Crystal  Symmetry  Method  Result
HfTaSnS6  P3m1  rev-vdW-DF2  density of electronic states g(E) within roughly 0.2 eV on either side of the Fermi level 0.268 states/eV per atom
Hg5ZnSe5Te  Pmm2  PET-OMAD-S (machine-learned potential)  formation energy per atom -0.24 eV per atom